Computed values

When the intermetallic Ti2Pd3Ag (101) surface in P4/mmm, no. 123 (11.0 Å thick layer) is calculated with GGA-PBEsol, the density of states within about 0.2 eV of the Fermi level is 1.093 states/eV per atom.
We ran GGA-PBEsol on the point defect Si(Sb) in Hf2CSb in R-3m, no. 166 (1 out of 7) and found that its substitution energy is 0.17 eV.
We ran HISS on P substituting for O (next to 1 Sn) in Sr4MnSnO8 in P4/mmm (1 in 16) (remark: not the ground state; doubtful: the run may have ended in a false, metastable or unconverged electronic or spin state) and found that its net spin moment of the cell is 5.889 μB and its largest spin moment on one atom is 2.934 μB.
When the point defect P(S) in BaAl2S2Se2 in Cccm, no. 66 (1 out of 8) is calculated with HSE06, the computed widest gap near the Fermi level is 2.205 eV, the computed gap between filled and empty levels is 1.330 eV, the net spin moment of the cell is 1 μB and the largest spin moment on one atom is 0.433 μB.
When TlHgInBr5Cl in P1, no. 1 is calculated with GGA-PBEsol (remark: doubtful: this method may have relaxed the cell to another structure than the given one), the mean electron mass is 0.56 electron masses.
We ran vdW-DF3-opt2 on the Pb4Se3Te (100) surface in P21/m, no. 11 (10.1 Å thick layer) (remark: doubtful: it includes the strain energy of another functional's geometry) and found that its surface energy is 0.48 J/m².
When RuAl6Si2 in P-62m is calculated with r²SCAN, the energy of formation is -0.17 eV per atom.
We ran GGA-PBEsol on palladium gallium fluoride (PdGaF6) in P-1, no. 2 (remark: without LO-TO splitting) and found that its top optical phonon is 584 cm⁻¹.
We ran LDA on the intermetallic Au6Ag5Cu (001) surface in Immm, no. 71 (6.1 Å thick layer) (remark: doubtful) and found that its density of states within about 0.2 eV of the Fermi level is 0.347 states/eV per atom.
Experiment gives undoped ZnGeP2 (I-42d) a band gap of 2.2 eV. We ran HSE06 on the point defect Rh(Zn) in chalcopyrite ZnGeP2 in I-42d, no. 122 (Rh doping level: 10%) (remark: doubtful) and found that its computed widest gap near the Fermi level is 0.655 eV.
When the (11-20) face of cesium strontium bismuth bromide (CsSrBiBr6) in P312, no. 149 (15.3 Å thick layer) is calculated with HISS, the computed smallest direct gap is 4.229 eV.
When ZnIn6GeN8 in Pm, no. 6 is calculated with HSE06, the computed widest gap near the Fermi level is 0.888 eV and the computed gap between filled and empty levels is 0.888 eV.
We ran EV93 on the point defect F(i)× in palladium zinc fluoride (PdZnF4) in I-4, no. 82 (24 atoms per supercell) and found that its net spin moment of the cell is 0.999 μB and its largest spin moment on one atom is 0.314 μB.
We ran r²SCAN+SOC on the intermetallic SrZnGa2 (001) surface in Cmcm, no. 63 (13.4 Å thick layer) and found that its work function is 2.21 eV.
When a substitutional vanadium impurity at the tantalum site (site 1 of 2) in MnTa2S4Se2 in P3m1, no. 156 (1 out of 8) is calculated with r²SCAN+rVV10 (remark: not the ground state), the largest spin moment on one atom is 3.359 μB.
When the (11-20) surface of Cu2FeAlO4 in P-3m1 (7.0 Å film) is calculated with r²SCAN, the mean distance to the nearest neighbour is 1.836 Å, the distance between the film's outermost nuclei is 6.031 Å and the shortest distance between two atoms is 1.765 Å.